DFT results

β-phase Si<sub>3</sub>N<sub>4</sub> (0001) surface with areal densities of 6.0 OH/nm² and 6.0 NH/nm², band of the antisymmetric Si-N stretch of NH bonded to two Si (mixed with the Si-O stretch of OH bonded to Si; one mode per cell) at the reacting site before the step O-H* + HfCl4 → O-HfCl3* + HCl, 1.5 nm² cell by HSE06-D3(BJ) (remark: not checked against measurements) => integrated IR absorption intensity per cell, polarised along the surface normal 36 km/mol
tetragonal germanium dioxide, complex formed by Al at the Ge position and N at the O position (Al<sub>Ge</sub>–N<sub>O</sub>), charge +1, spin 1/2, about C1 symmetry, nucleus: Ge with 5 O at 1.84 to 1.92 Å and 1 N at 1.94 Å, 1.94 Å from the atom with the most spin by HSE (remark: this charge is never the stable one; the sign means little, as η is near 1) => germanium-73 quadrupole coupling constant (QCC) -24.0 MHz, asymmetry parameter η 0.99
bare Ge(100), with buckled dimers (p(2×2)), N atom (bonded to 2 C and Si, and to Ge of the surface; one of 2 alike) of intact adsorbed SiH(NMe2)3, coverage 0.78 per nm² by HSE06 ΔSCF on r2SCAN+rVV10 geometries (remark: its lab check passed, but had no case like this) => N 1s binding energy (referenced to the vacuum level of the adsorbate-free surface, calibrated to one measured line) 405.12 eV
ferroelectric orthorhombic hafnium oxide, complex formed by Sr at the Hf position and Y at the Hf position (Sr<sub>Hf</sub>–Y<sub>Hf</sub>), charge 0, spin 1/2, about C1 symmetry, nucleus: O with 3 Hf at 2.06 to 2.22 Å and 1 O at 2.33 Å, 2.33 Å from the atom with the most spin by DD-PBE0 on HSE06 geometries (remark: a lower, rearranged state exists; the electron may be partly the host's own) => ¹⁷O isotropic hyperfine coupling constant -39.7 MHz, A<sub>dip</sub>(¹⁷O) (A∥ = A<sub>iso</sub> + 2A_dip) -39.2 MHz, ¹⁷O C<sub>Q</sub> -3.43 MHz, net spin within the atom's Voronoi cell 0.236 electrons